DFT results

* Ni2CuAl3 [P4/mmm], (110) surface, 6.1 Å film: HSE03 WF 4.74 eV
* Au₆Sn₂BiSb₃ (gold tin bismuth antimonide) [Amm2]: PBEsol v_L (polycrystal) 3.119 km/s, S-wave velocity of the polycrystalline material 1.298 km/s, elastic-constant Debye temperature T_D 153.6 K